AgCrOF4 (P-1)
functional: r²SCAN+U
mean Bader basin volume (Ag): 16.1 Å³
mean Bader basin volume (Cr): 6.6 Å³
mean Bader basin volume (O): 13.3 Å³
mean Bader basin volume (F): 13.4 Å³

BaNi2Sn (R-3m)
functional: r2SCAN
mean Bader basin volume (Ba): 29.5 Å³
mean Bader basin volume (Ni): 18.2 Å³
mean Bader basin volume (Sn): 27.0 Å³

Cs2K2Cd3O5 (P-1)
functional: r2SCAN
mean Bader basin volume (Cs): 34.2 Å³
mean Bader basin volume (K): 18.6 Å³
mean Bader basin volume (Cd): 18.2 Å³
mean Bader basin volume (O): 16.8 Å³

BaSrMg2In2 (P-3m1, no. 164)
functional: r2SCAN
mean Bader basin volume (Ba): 33.6 Å³
mean Bader basin volume (Sr): 21.1 Å³
mean Bader basin volume (Mg): 14.7 Å³
mean Bader basin volume (In): 56.8 Å³

LiBaCoF6 (P2_1/c, no. 14)
functional: r²SCAN+U
mean Bader basin volume (Li): 3.0 Å³
mean Bader basin volume (Ba): 23.1 Å³
mean Bader basin volume (Co): 7.2 Å³
mean Bader basin volume (F): 14.1 Å³

HfCu4Zn5 (P4/mmm, no. 123)
functional: r2SCAN
mean Bader basin volume (Hf): 16.2 Å³
mean Bader basin volume (Cu): 12.9 Å³
mean Bader basin volume (Zn): 13.4 Å³

CaZnSnF6 (P312, no. 149)
functional: r2SCAN
mean Bader basin volume (Ca): 11.8 Å³
mean Bader basin volume (Zn): 8.7 Å³
mean Bader basin volume (Sn): 20.5 Å³
mean Bader basin volume (F): 16.0 Å³

Zr2AlSi3 (Amm2)
functional: r2SCAN
mean Bader basin volume (Zr): 14.3 Å³
mean Bader basin volume (Al): 12.2 Å³
mean Bader basin volume (Si): 20.6 Å³

SrZn6Ga2 (P4/mmm, no. 123)
functional: r2SCAN
mean Bader basin volume (Sr): 18.6 Å³
mean Bader basin volume (Zn): 16.0 Å³
mean Bader basin volume (Ga): 21.0 Å³

Y3Fe4B4C3 (I4/mmm, no. 139)
functional: r2SCAN
mean Bader basin volume (Y): 13.1 Å³
mean Bader basin volume (Fe): 12.5 Å³
mean Bader basin volume (B): 8.1 Å³
mean Bader basin volume (C): 15.6 Å³

Pd5SiSb (P4/mmm)
functional: r2SCAN
mean Bader basin volume (Pd): 16.6 Å³
mean Bader basin volume (Si): 10.0 Å³
mean Bader basin volume (Sb): 17.7 Å³

Rb3AlH6 (Fm-3m, no. 225)
functional: r2SCAN
mean Bader basin volume (Rb): 27.8 Å³
mean Bader basin volume (Al): 4.7 Å³
mean Bader basin volume (H): 13.8 Å³